## Ga3PSb2 (P3m1), at 2 GPa
DFT (r2SCAN) results
density of states N(E) averaged over approximately EF ± 0.2 eV: 0.026 states/eV per atom

## ScZrGe2As2 (P4mm)
OFR2 results
density of states N(E) averaged over approximately EF ± 0.2 eV: 0.509 states/eV per atom

## Ga5IrTa (P4/mmm, tetragonal), constrained to the ZrIrGa5 lattice
DFT (PBEsol) results
density of states N(E) averaged over approximately EF ± 0.2 eV: 0.419 states/eV per atom

## CrMn2Si (Fm-3m), on the lattice of WMn2Si
PBEsol+SOC results
remark: doubtful
density of states N(E) averaged over approximately EF ± 0.2 eV: 1.084 states/eV per atom
maximum spin magnetic moment on a single atom: 0.921 Bohr magnetons
max. abs. orbital moment on a single atom: 0.013 Bohr magnetons

## As4GaNSb4 (I-4, tetragonal), constrained to the In4GaNAs4 lattice
DFT (r2SCAN) results
density of states N(E) averaged over approximately EF ± 0.2 eV: 0.377 states/eV per atom

## YRuIr (Imma)
DFT (LDA) results
density of states N(E) averaged over approximately EF ± 0.2 eV: 0.974 states/eV per atom

## AsLaOPt (P4/nmm, tetragonal)
DFT (r2SCAN) results
density of states N(E) averaged over approximately EF ± 0.2 eV: 0.348 states/eV per atom

## Au3Mg2Sc2Zn (P-4m2, tetragonal)
DFT (LDA) results
density of states N(E) averaged over approximately EF ± 0.2 eV: 0.531 states/eV per atom

## Sr2Mg2HfScPd4 (C222)
HISS+SOC results
density of states N(E) averaged over approximately EF ± 0.2 eV: 0.467 states/eV per atom

## GePdPt (P6_3mc, hexagonal)
HISS results
density of states N(E) averaged over approximately EF ± 0.2 eV: 0.246 states/eV per atom

## Ga3PdRh2 (P4/mmm, tetragonal)
rSCAN results
density of states N(E) averaged over approximately EF ± 0.2 eV: 0.355 states/eV per atom

## In2OTi6 (P4/mmm, tetragonal)
hybrid DFT (HSE06) results
density of states N(E) averaged over approximately EF ± 0.2 eV: 0.749 states/eV per atom